DFT results

At the PET-OMat-S (machine-learned potential) level, orthorhombic Co3IrGa4 intermetallic (space group Pmmm, No. 47) shows an incompressibility of 179 GPa.

According to MACE-MPA-0 (machine-learned potential), monoclinic CoPtCu4Al intermetallic (space group Pm, No. 6) has an incompressibility of 146 GPa.

According to PBEsol, V3Mo2Rh (space group P4/mmm) has an incompressibility of 243 GPa.

At the r2SCAN+rVV10 level, monoclinic Si2S (space group P21/m, No. 11) shows an incompressibility of 41 GPa.

At the vdW-DF-C09 level, tetragonal WS2O (space group P4/mmm, No. 123) shows an incompressibility of 139 GPa.

According to PET-OMat-S (machine-learned potential), orthorhombic SrPb4Se4S (space group Immm, No. 71) has an incompressibility of 46 GPa.

According to MEAM (force field), monoclinic PdNi4 intermetallic (space group C2/m, No. 12) has an incompressibility of 187 GPa.

According to MACE-MPA-0 (machine-learned potential), orthorhombic palladium platinum silicide (PdPtSi4) (space group Fdd2, No. 43) has an incompressibility of 158 GPa.

According to PET-MAD-S 1.6 (machine-learned potential), monoclinic Na2Li2Ta3NbTe8 (space group Cm, No. 8) has an incompressibility of 50 GPa.

According to PET-OMat-S (machine-learned potential), monoclinic PbSnSSe (space group Cm, No. 8) has an incompressibility of 20 GPa.

According to PET-OMat-S (machine-learned potential), CoCu2 (space group P-6m2) has an incompressibility of 158 GPa.

According to PET-OMat-S+D3(BJ) (machine-learned potential), orthorhombic gold aluminum gallium sulfide (Au2AlGaS4) (space group I222, No. 23) has an incompressibility of 31 GPa.

At the PET-OMat-S (machine-learned potential) level, Nb2Mo2Co3 (space group P3m1) shows an incompressibility of 206 GPa.

According to PET-OMat-S (machine-learned potential), hexagonal CaNiCu4 intermetallic (space group P-6m2, No. 187) has an incompressibility of 101 GPa.

According to PET-MAD-S 1.6 (machine-learned potential), monoclinic Ga3Al2As3Sb2 (space group Cm, No. 8) has an incompressibility of 60 GPa.

According to r2SCAN, rhombohedral CsBiSSe (space group R3m, No. 160) has an incompressibility of 37 GPa.

According to PBEsol, rhombohedral InTeS2 (space group R-3m, No. 166) has an incompressibility of 62 GPa.

At the PBEsol level, orthorhombic FeCo2Ni5 intermetallic (space group Cmmm, No. 65) shows an incompressibility of 231 GPa.

According to rVV10, trigonal Pt5S3Se5Te2 (space group P3m1, No. 156) has an incompressibility of 50 GPa.

According to MACE-MPA-0 (machine-learned potential), Cr2SbTe6 (space group P-31m) (remark: not the ground state) has an incompressibility of 36 GPa.

At the r2SCAN level, tetragonal Au8SiGeO8 (space group P-4, No. 81) shows an incompressibility of 87 GPa.

According to PBEsol, trigonal LaCoPoO6 (space group P312, No. 149) has an incompressibility of 140 GPa.

At the MACE-MPA-0 (machine-learned potential) level, monoclinic tantalum tungsten nitride (Ta3WN4) (space group C2, No. 5) shows an incompressibility of 315 GPa.

According to MACE-MPA-0+D3(BJ) (machine-learned potential), tetragonal Zn2GeSiAs4 (space group I-4, No. 82) has an incompressibility of 75 GPa.